Simulation summary

r2SCAN on r2SCAN+rVV10 geometries predicts that reacted SiH4 (split into SiH (on Ru) and 3 × H (on Ru)) on Ru(0001) (clean surface) (adsorbate coverage of 0.99 per nm²) (remark: other products may be lower) has a work function of the adsorbate-covered surface of 4.86 eV.

HSE06 predicts that the As(Ga) defect in wurtzite gallium nitride (charge +1, spin 1/2, about C3v symmetry, nucleus: Ga with 4 N at 1.93 to 1.94 Å, 1.93 Å from the atom with the most spin, mean of 3 alike) (remark: this charge is never the stable one; the isotropic part lacks core polarization) has a smallest-magnitude principal value of the ⁶⁹Ga hyperfine tensor of -32.0 MHz, an intermediate-magnitude principal value of the ⁶⁹Ga hyperfine tensor of -36.7 MHz and a principal value of A(⁶⁹Ga) with the greatest magnitude of -37.5 MHz.

DD-r2SCAN predicts that the Ca(Al) defect in α-aluminum oxide (total spin moment of 2 μB in the +1 charge state and 1 μB in the 0 charge state) (remark: such values missed their lab check) has a 0 K emission peak width (FWHM) for capture of a CBM electron by the +1 charge state of 0.87 eV.

DD-r2SCAN gives Li on Al's site next to O on N's site in wurtzite AlN (P63mc) (in its lowest form at each charge) (remark: not checked against measurements) a P_min (q = 0), lowest principal value of the elastic dipole tensor Pij (P > 0 for expansion) of -1.0 eV, a median of the three elastic dipole tensor eigenvalues for the defect with charge 0 (positive when the crystal tends to expand) of 3.8 eV and an elastic dipole tensor, max. principal value (q = 0, > 0 for expansion) of 5.0 eV.